Calculated properties

TASK gives oxygen-vacancy–sulfur complex near the amorphous SiO2/amorphous InGaZnO4 interface (model no. 2) (in the amorphous InGaZnO4, 2.3 Å away from interface 1) (remark: one site in one model; the glass itself may hold the carrier; includes a wider rearrangement of the stack; the same calculation in HSE06 missed its lab check) a (+2/0) charge transition level above the a-InGaZnO4 VBM of 0.65 eV.